[DFT (PBEsol)] Sr2ZrTiO6 in Amm2: average volume per atom = 13.1 Å³ per atom
[DFT-LDA] trigonal Cu2Sb2S5 in P-3m1 (remark: doubtful): DOS near EF (about ±0.2 eV) = 0.592 states/eV per atom
[DFT (PBE)] SnSi4 in R-3m, on the lattice of GeSi4: DOS near EF (about ±0.2 eV) = 0.084 states/eV per atom
[DFT-LDA] trigonal Ta2Zn4O9 in P-3c1, -1.5% biaxial strain in (0001), no Poisson relaxation: CBM effective mass = 0.57 m_e
[MACE-MPA-0 (machine-learned potential)] orthorhombic NbVO4 in Cmmm, uniaxial [100] strain of +1.2%: energy relative to the unstrained structure = 1.773 meV atom⁻¹, σ (uniaxial, tension positive) = 4.053 GPa
[mBJ] orthorhombic Pb2ZrTiO6 (lead zirconate titanate 50/50) in Pmm2 (remark: doubtful): CBM effective mass = 1.44 m_e
[PBE+D3] trigonal ordered Ga0.5Al0.5N in P3m1 (remark: without LO-TO splitting): maximum zone-center phonon frequency (no LO-TO splitting) = 701 cm^-1
[MACE-MPA-0 (machine-learned potential)] rhombohedral Zn5MgTe6 in R3: formation energy per atom = -0.56 eV atom⁻¹